amorphous GeSe, reaction Ge-Ge + H2 → Ge-H + H-Ge of one molecule with one Ge-Ge bond, at one 2.55 Å bond picked as typical, with the attacked Ge bonded to 2 Se and 2 Ge, and the leaving Ge to 3 Se and 1 Ge at angles of 105°, 115° and 132° to the bond | r²SCAN+rVV10 (remark: this method missed its lab check on reaction energies; a learned potential made the glass; includes a lasting rearrangement of the glass) | ΔG of reaction at 25 °C, 1 bar per gas: 0.94 eV | ΔG of reaction at 400 °C, 1 bar per gas: 1.42 eV | ΔG of reaction at 900 °C, 1 bar per gas: 2.06 eV
vitreous La$_{2}$Si$_{2}$O$_{7}$, reaction La-O + H2 → La-H + H-O of one molecule with one La-O bond, at one 2.64 Å bond picked as typical, with the attacked La bonded to 8 O, and the leaving O to 1 Si and 3 La at angles of 94°, 98° and 113° to the bond | r²SCAN+rVV10 (remark: this method missed its lab check on reaction energies; a learned potential made the glass; other bonds change too; the search is unsure in glasses with a metal; the attacked bond doesn't fully break) | ΔG of reaction at 25 °C, 1 bar per gas: 1.89 eV | ΔG of reaction at 400 °C, 1 bar per gas: 2.40 eV | ΔG of reaction at 900 °C, 1 bar per gas: 3.06 eV
vitreous InGaZnO$_{4}$, reaction Ga-O + CH3OH → Ga-OCH3 + H-O of one molecule with one Ga-O bond, at one 1.86 Å bond picked as typical, with the attacked Ga bonded to 5 O, and the leaving O to 2 Ga, 1 In and 1 Zn at angles of 91°, 100° and 158° to the bond | r²SCAN+rVV10 (remark: this method missed its lab check on reaction energies; a learned potential made the glass; other bonds change too; the search is unsure in glasses with a metal; the attacked bond doesn't fully break; includes a lasting rearrangement of the glass) | ΔG of reaction at 25 °C, 1 bar per gas: 2.46 eV | ΔG of reaction at 400 °C, 1 bar per gas: 3.18 eV | ΔG of reaction at 900 °C, 1 bar per gas: 4.09 eV
PSG with a cation fraction P/(P + Si) of 1/9 (model Si$_{32}$P$_{4}$O$_{74}$), reaction P=O + H2 → P(H)-OH of one molecule with one P=O bond, at one 1.45 Å bond picked as typical, with the attacked P bonded to O at 1.45, O at 1.55, O at 1.58 and O at 1.58 Å, and the double bond's O to 1 P | r²SCAN+rVV10 (remark: this method missed its lab check on reaction energies; the glass is a bond-switching model) | ΔG of reaction at 25 °C, 1 bar per gas: 1.30 eV | ΔG of reaction at 400 °C, 1 bar per gas: 1.80 eV | ΔG of reaction at 900 °C, 1 bar per gas: 2.47 eV
vitreous Ta$_{2}$O$_{5}$, reaction Ta-O + HCl → Ta-Cl + H-O of one molecule with one Ta-O bond, at one 1.87 Å bond picked as typical, with the attacked Ta bonded to 6 O, and the leaving O to 2 Ta at an angle of 135° to the bond | r²SCAN+rVV10 (remark: this method missed its lab check on reaction energies; a learned potential made the glass; other bonds change too; the search is unsure in glasses with a metal; the molecule splits at another bond first; the attacked bond doesn't fully break) | ΔG of reaction at 25 °C, 1 bar per gas: 1.62 eV | ΔG of reaction at 400 °C, 1 bar per gas: 2.25 eV | ΔG of reaction at 900 °C, 1 bar per gas: 3.06 eV
BPSG with an atomic ratio B:P:Si = 3:2:14 (modeled as Si$_{28}$B$_{6}$P$_{4}$O$_{75}$), reaction Si-O + HCl → Si-Cl + H-O of one molecule with one Si-O bond, at one 1.61 Å bond picked as typical, with the attacked Si bonded to 4 O, and the leaving O to 2 Si at an angle of 147° to the bond | r²SCAN+rVV10 (remark: this method missed its lab check on reaction energies; the glass is a bond-switching model) | ΔG of reaction at 25 °C, 1 bar per gas: 1.75 eV | ΔG of reaction at 400 °C, 1 bar per gas: 2.33 eV | ΔG of reaction at 900 °C, 1 bar per gas: 3.06 eV
amorphous SiOC (9 at.% C, no H, modeled as Si$_{42}$C$_{10}$O$_{64}$), reaction Si-O + CH3OH → Si-OCH3 + H-O of one molecule with one Si-O bond, at one 1.68 Å bond picked for a low product, with the attacked Si bonded to 3 O and 1 C, and the leaving O to 2 Si at an angle of 125° to the bond | r²SCAN+rVV10 (remark: this method missed its lab check on reaction energies; the glass is a bond-switching model) | ΔG of reaction at 25 °C, 1 bar per gas: -1.21 eV | ΔG of reaction at 400 °C, 1 bar per gas: -0.57 eV | ΔG of reaction at 900 °C, 1 bar per gas: 0.24 eV
vitreous Ga$_{2}$O$_{3}$, reaction Ga-O + NH3 → Ga-NH2 + H-O of one molecule with one Ga-O bond, at one 2.01 Å bond picked as typical, with the attacked Ga bonded to 6 O, and the leaving O to 3 Ga at angles of 112° and 136° to the bond | r²SCAN+rVV10 (remark: this method missed its lab check on reaction energies; a learned potential made the glass; other bonds change too; the search is unsure in glasses with a metal; includes a lasting rearrangement of the glass) | ΔG of reaction at 25 °C, 1 bar per gas: 2.13 eV | ΔG of reaction at 400 °C, 1 bar per gas: 2.80 eV | ΔG of reaction at 900 °C, 1 bar per gas: 3.65 eV
vitreous TiO$_{2}$, reaction Ti-O + HBr → Ti-Br + H-O of one molecule with one Ti-O bond, at one 1.92 Å bond picked for a low transition state, with the attacked Ti bonded to 5 O, and the leaving O to 3 Ti at angles of 101° and 131° to the bond | r²SCAN+rVV10 (remark: this method missed its lab check on reaction energies; a learned potential made the glass; other bonds change too; the search is unsure in glasses with a metal; the molecule falls apart with no barrier; the attacked bond doesn't fully break) | ΔG of reaction at 25 °C, 1 bar per gas: 0.68 eV | ΔG of reaction at 400 °C, 1 bar per gas: 1.28 eV | ΔG of reaction at 900 °C, 1 bar per gas: 2.05 eV
Si$_{40}$O$_{40}$N$_{18}$C$_{10}$H$_{14}$ model of amorphous SiOCN with 11 at.% hydrogen, reaction Si-N + CH3OH → Si-OCH3 + H-N of one molecule with one Si-N bond, at one 1.75 Å bond picked for a low product, with the attacked Si bonded to 2 O and 2 N, and the leaving N to 3 Si at angles of 125° and 126° to the bond | r²SCAN+rVV10 (remark: this method missed its lab check on reaction energies; the glass is a bond-switching model) | ΔG of reaction at 25 °C, 1 bar per gas: -0.87 eV | ΔG of reaction at 400 °C, 1 bar per gas: -0.18 eV | ΔG of reaction at 900 °C, 1 bar per gas: 0.69 eV